crystal	symmetry	theory	remark	mixing energy relative to CaLaIrZn and CaYIrZn in the Amm2 structure [meV atom⁻¹]
Ca4La3YIr4Zn4	C2	r2SCAN+SOC	doubtful: it includes the strain energy of another functional's geometry	1.130